Calculated properties

[r²SCAN] amorphous phase of In-Ga-Zn-O with 2:1:1 cation stoichiometry, Ga atom (bonded to 5 O; 2.33 Å from the defect) at an O vacancy (charge +2; the missing O was bonded to 2 Ga and 1 Zn; nearest metals Zn at 2.0 Å, Ga at 2.2 Å, Ga at 2.3 Å, Ga at 2.5 Å and Ga at 3.3 Å) (remark: such values missed their lab check; a learned potential made the glass): C_Q (e²qQ/h) of ⁷¹Ga = -15.3 MHz, asymmetry parameter η of the electric field gradient tensor = 0.46
[r2SCAN with semicore states] amorphous phase of In-Ga-Zn-O with 3:1:2 cation stoichiometry, Ga atom (bonded to 5 O at 1.81 to 2.11 Å), defect-free, quenched sample 2 (remark: such values missed their lab check; a learned potential made the glass): C_Q (e²qQ/h) of ⁷¹Ga = -25.9 MHz
[HSE06 on r2SCAN geometries] InGaZnO4 in a low-density amorphous state at 5.24 g/cm³, Ga atom (bonded to 4 O; 3.94 Å from the defect) at an O vacancy holding one H (charge -1; as H on metal; the missing O was bonded to 2 In and 2 Zn; nearest metals In at 1.5 Å, In at 2.1 Å, Zn at 2.5 Å, Zn at 2.6 Å and Ga at 3.9 Å) (remark: such values missed their lab check; a learned potential made the glass; metals trap two of the electrons, and in HSE06 such forms are almost never as stable as charge +1): C_Q (e²qQ/h) of ⁷¹Ga = 11.7 MHz
[r²SCAN] amorphous-phase Ga2O3, Ga atom (bonded to 5 O; 3.71 Å from the defect) at an O vacancy holding one H (charge -1; as H on metal; the missing O was bonded to 3 Ga; nearest metals Ga at 1.7 Å, Ga at 1.8 Å, Ga at 2.5 Å, Ga at 3.0 Å and Ga at 3.7 Å) (remark: such values missed their lab check; a learned potential made the glass; metals trap two of the electrons, and in HSE06 such forms are almost never as stable as charge +1): C_Q (e²qQ/h) of ⁷¹Ga = 10.2 MHz, asymmetry parameter η of the electric field gradient tensor = 0.57
[r²SCAN] amorphous phase of In-Ga-Zn-O with 1:1:4 cation stoichiometry, Ga atom (bonded to 4 O; 3.67 Å from the defect) at an O vacancy (charge +2; the missing O was bonded to 2 In and 2 Zn; nearest metals Zn at 2.4 Å, In at 2.4 Å, In at 2.4 Å, Zn at 2.9 Å and Zn at 3.4 Å) (remark: such values missed their lab check; a learned potential made the glass): C_Q (e²qQ/h) of ⁷¹Ga = 14.8 MHz, asymmetry parameter η of the electric field gradient tensor = 0.46
[HSE06 on r2SCAN geometries] amorphous phase of In-Ga-Zn-O with 1:3:2 cation stoichiometry, Ga atom (bonded to 4 O at 1.82 to 1.87 Å), defect-free, quenched sample 5 (remark: such values missed their lab check; a learned potential made the glass): C_Q (e²qQ/h) of ⁷¹Ga = 15.2 MHz
[r²SCAN] amorphous phase of In-Ga-Zn-O with 3:2:1 cation stoichiometry, Ga atom (bonded to 4 O; 3.10 Å from the defect) at interstitial H (charge -1; as a hydroxyl; nearest metals Ga at 2.4 Å, In at 2.8 Å, In at 2.9 Å, In at 3.1 Å and Ga at 3.1 Å) (remark: such values missed their lab check; a learned potential made the glass; metals trap two of the electrons, and in HSE06 such forms are almost never as stable as charge +1; includes a lasting rearrangement of the glass): C_Q (e²qQ/h) of ⁷¹Ga = 24.4 MHz, asymmetry parameter η of the electric field gradient tensor = 0.47
[r²SCAN] amorphous phase of In-Ga-Zn-O with 2:3:1 cation stoichiometry, Ga atom (bonded to 5 O; 2.85 Å from the defect) at an O vacancy holding one H (charge -1; as H on metal; the missing O was bonded to 1 In and 2 Ga; nearest metals Ga at 1.8 Å, Ga at 1.8 Å, In at 2.1 Å, Ga at 3.6 Å and Ga at 3.6 Å) (remark: such values missed their lab check; a learned potential made the glass; it may ionize in a larger cell; metals trap two of the electrons, and in HSE06 such forms are almost never as stable as charge +1): C_Q (e²qQ/h) of ⁷¹Ga = 8.7 MHz, asymmetry parameter η of the electric field gradient tensor = 0.28
[r2SCAN with semicore states] amorphous phase of In-Ga-Zn-O with 2:1:2 cation stoichiometry, Ga atom (bonded to 4 O at 1.82 to 1.88 Å) (the higher in coupling of 2 such), defect-free, quenched sample 1 (remark: such values missed their lab check; a learned potential made the glass): C_Q (e²qQ/h) of ⁷¹Ga = -12.5 MHz
[LAK on r2SCAN geometries] amorphous phase of In-Ga-Zn-O with 1:4:1 cation stoichiometry, Ga atom (bonded to 4 O; 3.52 Å from the defect) at an O vacancy (charge +2; the missing O was bonded to 3 Ga; nearest metals Ga at 2.0 Å, Ga at 2.1 Å, Ga at 2.2 Å, Ga at 2.9 Å and Ga at 3.5 Å) (remark: such values missed their lab check; a learned potential made the glass; includes a lasting rearrangement of the glass): C_Q (e²qQ/h) of ⁷¹Ga = 15.2 MHz
[r²SCAN] amorphous In-Ga mixed oxide with a molar In-to-Ga ratio of 1:2, Ga atom (bonded to 5 O at 1.85 to 2.00 Å), defect-free, quenched sample 1 (remark: such values missed their lab check; a learned potential made the glass): C_Q (e²qQ/h) of ⁷¹Ga = -17.1 MHz, asymmetry parameter η of the electric field gradient tensor = 0.55
[LAK on r2SCAN geometries] amorphous phase of In-Ga-Zn-O with 1:1:2 cation stoichiometry, Ga atom (bonded to 4 O at 1.85 to 1.89 Å), defect-free, quenched sample 4 (remark: such values missed their lab check; a learned potential made the glass): C_Q (e²qQ/h) of ⁷¹Ga = 7.5 MHz
[HSE06 on r2SCAN geometries] amorphous phase of In-Ga-Zn-O with 1:2:1 cation stoichiometry, Ga atom (bonded to 5 O; 2.99 Å from the defect) at an O vacancy holding two H (charge 0; as two H on metals; the missing O was bonded to 1 Ga and 3 Zn; nearest metals Zn at 1.7 Å, Zn at 1.9 Å, Zn at 1.9 Å, Ga at 2.4 Å and In at 3.5 Å) (remark: such values missed their lab check; a learned potential made the glass; includes a lasting rearrangement of the glass): C_Q (e²qQ/h) of ⁷¹Ga = 14.5 MHz
[LAK on r2SCAN geometries] amorphous In-Ga mixed oxide with a molar In-to-Ga ratio of 3:1, Ga atom (neighbours O at 1.91, 1.91, 1.92 and 1.93 Å; H at 1.68 Å; nearest metal Ga at 3.21 Å; 1.68 Å from the defect) at interstitial H (charge -1; as H on metal; nearest metals Ga at 1.7 Å, In at 1.7 Å, Ga at 2.6 Å, In at 2.9 Å and In at 3.4 Å) (remark: such values missed their lab check; a learned potential made the glass; usually not the lowest form at this charge; includes a lasting rearrangement of the glass): C_Q (e²qQ/h) of ⁷¹Ga = 15.8 MHz, asymmetry parameter η of the electric field gradient tensor = 0.18
[r²SCAN] amorphous In-Ga oxide (In:Ga = 1:5), Ga atom (bonded to 5 O at 1.84 to 2.05 Å), defect-free, quenched sample 2 (remark: such values missed their lab check; a learned potential made the glass): C_Q (e²qQ/h) of ⁷¹Ga = 18.3 MHz, asymmetry parameter η of the electric field gradient tensor = 0.62
[r²SCAN] amorphous In-Ga mixed oxide with a molar In-to-Ga ratio of 1:1, Ga atom (bonded to 5 O; 3.64 Å from the defect) at an O vacancy (charge +2; the missing O was bonded to 1 In and 2 Ga; nearest metals Ga at 2.3 Å, Ga at 2.3 Å, Ga at 2.6 Å, Ga at 2.8 Å and In at 3.1 Å) (remark: such values missed their lab check; a learned potential made the glass): C_Q (e²qQ/h) of ⁷¹Ga = -27.9 MHz, asymmetry parameter η of the electric field gradient tensor = 0.19